Simulation summary

GLLB-SC gives Li₂SbNbO₆ (R3̄) (uniaxially strained by -0.75% along [0001]) a computed band gap of 5.25 eV. DFT (LDA) gives Al₂PAs (P3m1) a density of 3.138 g/cm³, a mean distance to the nearest neighbour of 2.381 Å, a lattice constant a of 3.910 Å, a lattice constant c of 19.16 Å and a mean distance from the Al site to its 4 nearest neighbours of 2.395 Å.